Calculated properties

An O atom (of a hydroxyl; neighbours Zn at 2.03 Å (which has 3 O), In at 2.26 Å (5 O), In at 2.27 Å (6 O); H at 0.987 Å; 0.99 Å from the defect) at an O vacancy holding two H (charge +2; as one H on metal and a hydroxyl; the missing O was bonded to 3 In and 1 Zn; nearest metals In at 1.8 Å, Zn at 2.0 Å, In at 2.4 Å, In at 2.6 Å and Ga at 3.5 Å) in amorphous form of InGaZnO<sub>4</sub> was studied in r²SCAN ΔSCF (remark: a learned potential made the glass; includes a lasting rearrangement of the glass; without the cell's charged background, about 0.2 eV higher per unit of positive charge), where its O 1s core-level binding energy shift relative to the O average in the defect-free film equals 1.92 eV.